Computed values

r2SCAN meta-GGA predicts that the Co-Al compound Co6Al19 (C2/m) has a shortest Co–Al distance of 2.22 angstrom.
r2SCAN+rVV10 predicts that C6H18SSi2 (C2/c) has a shortest C–H distance of 1.09 angstrom, a shortest Si–C distance of 1.86 angstrom and a shortest Si–S distance of 2.16 angstrom.